Compound & Symmetry & Case & Theory & Remark & Result \\
\hline
BaTiS4 & C2/c & - & DFT-PBEsol & - & bulk modulus B_0 35 GPa \\
CaYPd6 & P-6m2 & neutral point defect V_{Pd} (site 1 of 2), 24-atom simulation cell, with respect to the elemental phases & DFT-HSE06 & doubtful: it includes the strain energy of another functional's geometry & formation enthalpy 1.34 eV \\
ZnAs2F12 & P-1 & point defect Cl_{F} (site 6 of 6), site fraction 1/36 & SevenNet-l3i5+D3(BJ) (machine-learned potential) & - & energy of substitution 2.07 eV \\
Rb2AgAsS4 & P-1 & neutral point defect V_{Rb} (8-fold site), 32-atom simulation cell, with respect to the elemental phases & DFT-PBEsol & - & formation enthalpy 3.33 eV \\